Simulation summary

An Au dopant on an Ag site in cubic Li2AgSn (F-43m, cubic) (1/8 substitution) was studied in r2SCAN, where its substitution energy E_sub equals -0.68 eV. rhombohedral Si2CGe (R3m, rhombohedral) was studied in PBE, where its mean density of states in a window of roughly ±0.4 eV centred on E_F equals 0.235 states/eV per atom. The (110) surface of half-Heusler LuNiSb (F-43m) (6.6 Å film) was studied in PBEsol, where its nearest-neighbor distance averaged over all atoms equals 2.603 angstrom, its film thickness t from the outermost nuclear positions equals 4.622 angstrom and its shortest nearest-neighbor distance equals 2.547 angstrom. Within PET-OMat-S (machine-learned potential), a neutral Si-site vacancy (site 7 of 8) in orthorhombic ordered Ge0.0625Si0.9375 (Amm2, orthorhombic) (supercell of 32 atoms, under germanium-rich conditions) is found to have an E_form of 3.51 eV. Within LDA, a neutral O-site vacancy (site 1 of 4) in monoclinic CaGa4O7 (C2/c, monoclinic) (24-atom cell, μ_i = μ_i(pure element)) (remark: doubtful: it includes the strain energy of another functional's geometry) is found to have an E_form of 4.32 eV. Within PBEsol, a neutral In-on-Al antisite in orthorhombic ordered In0.5Al0.5Sb (Pmn21, orthorhombic) (supercell size: 32 atoms) is found to have an average nearest-neighbor outward relaxation at the defect site of 0.120 angstrom and a maximum atomic displacement in the host lattice of 0.121 angstrom. The (100) surface of HfO2 (P42/nmc) (3.6 Å film) was studied in PW91, where its electron affinity (EA) equals 2.23 eV. Experimentally, HfO2 (phase not stated) has an electron affinity of 2.7 eV. Within r2SCAN, an As dopant on a S site in rhombohedral NaBiS2 (R-3m, rhombohedral) (1/14 substitution) is found to have a total magnetic moment per cell of 1 μ_B and a largest local magnetic moment (spin contribution) of 0.237 μ_B. Within PBEsol, the (110) surface of Pb4SnSe5 (I4/mmm) (9.1 Å film) is found to have a surface formation energy of 0.30 J/m². Within PBEsol, the (11-20) surface of trigonal Ge3SSeTe (P3m1, trigonal) (9.9-Å-thick slab) is found to have an electron affinity (EA) of 4.15 eV. Within PBE, monoclinic B2PN (Cm, monoclinic) is found to have a V/N of 8.7 Å³/atom. The (100) surface of orthorhombic ZrNiGe2 (Pmn21, orthorhombic) (5.9-Å-thick slab) was studied in vdW-DF-cx, where its mean density of states in a window of roughly ±0.2 eV centred on E_F equals 0.572 states/eV per atom. Cr substituting for Fe in LiFeP (P4/nmm) (12.5% Cr) was studied in LDA, where its mean density of states in a window of roughly ±0.4 eV centred on E_F equals 0.588 states/eV per atom, its DOS spin polarization near E_F equals -13.06 %, its total magnetic moment per cell equals 1.857 μ_B and its largest local magnetic moment (spin contribution) equals 0.722 μ_B. Within PBE, the (11-20) surface of hexagonal LiPt (P-6m2, hexagonal) (4.1-Å-thick slab) is found to have a vacuum work function of 4.07 eV. The (010) surface of orthorhombic Al5P2As2Sb (Imm2, orthorhombic) (8.1-Å-thick slab) was studied in LDA, where its calculated E_gap equals 0.66 eV. trigonal Cd2HgSeTe2 (P3m1, trigonal) was studied in rSCAN (remark: doubtful: it includes the strain energy of another functional's geometry), where its E_f equals -0.49 eV atom⁻¹. Within optB86b-vdW, the (11-20) surface of rhombohedral Ba2OS (R-3m, rhombohedral) (4.1-Å-thick slab) (remark: doubtful: it includes the strain energy of another functional's geometry) is found to have a surface formation energy of 0.52 J/m². Within PBE, the (11-20) surface of trigonal In3P2Sb (P3m1, trigonal) (4.4-Å-thick slab) is found to have an electron affinity (EA) of 3.62 eV. A neutral Se-site vacancy (site 3 of 3) in trigonal ordered MoS0.5Se1.5 (P3m1, trigonal) (24-atom cell, μ_i = μ_i(pure element)) was studied in MACE-MPA-0+D3(BJ) (machine-learned potential), where its E_form equals 2.79 eV. A 2D form of rhombohedral TaS2 (R-3m, rhombohedral) (2 monolayers) was studied in LDA (VWN) (remark: doubtful: it includes the strain energy of another functional's geometry), where its cleaving energy equals 0.25 J/m². Within PBE, a 2D form of Sn3TeSSe4 (remark: doubtful) is found to have a VBM depth below vacuum of 5.31 eV. A Cl dopant on a Te site (site 1 of 2) in hexagonal ScTe (P63/mmc, hexagonal) (dopant: Cl, 25%) was studied in rSCAN, where its mean density of states in a window of roughly ±0.4 eV centred on E_F equals 0.793 states/eV per atom. Within PBE+D3, Al3In3Ga2P6As2 (P1) (remark: doubtful: it includes the strain energy of another functional's geometry) is found to have an excess enthalpy over a mechanical mixture of Cm In3GaP3As and Cm Al3GaP3As of 2.836 meV per atom. A neutral Mn-on-Si antisite in Mn2Co4GaSi (R-3m) (32-atom cell, from the pure elements) was studied in r2SCAN (remark: doubtful: it includes the strain energy of another functional's geometry), where its E_form equals 1.68 eV.